Q: What does r2SCAN+rVV10 give for orthorhombic Cd$_3$TeSe$_2$ [Fdd2]?
A: The density is 5.69 g/cm³, the energy above competing phases is 8 meV/atom and the cohesive energy is 2.63 eV/atom.

Task: estimate the r²SCAN result for tetragonal Gd$_2$CuO$_4$ [I4/mmm].
Answer: density 8.22 g/cm³, energy above competing phases 4 meV/atom and cohesive energy 6.19 eV/atom

Task: estimate the r²SCAN result for Tm2Sn2O7 [Fd-3m].
Answer: density 8.36 g/cm³ and energy above competing phases -32 meV/atom

Q: What does r2SCAN+U give for ZnMnTi2O6 [R3]?
A: The density is 4.92 g/cm³ and the energy above competing phases is 41 meV/atom.

Q: What does r²SCAN give for monoclinic BaSr$_3$Zr$_4$Se$_{12}$ [Pm]?
A: The density is 5.34 g/cm³, the energy above competing phases is 10 meV/atom and the cohesive energy is 4.93 eV/atom.

Task: estimate the r²SCAN result for La2Rh3Ga5 [Ibam].
Answer: density 8.21 g/cm³, energy above competing phases -3 meV/atom, cohesive energy 4.70 eV/atom and states at Fermi level 0.46 per eV per atom

Task: estimate the r²SCAN result for Tb3Ni4Si4 [Immm].
Answer: density 7.51 g/cm³, energy above competing phases -1 meV/atom and states at Fermi level 0.62 per eV per atom

Q: What does HSE give for cubic Zn$_8$Se$_7$S [F$\bar{4}$3m]?
A: The density is 5.06 g/cm³ and the energy above competing phases is 5 meV/atom.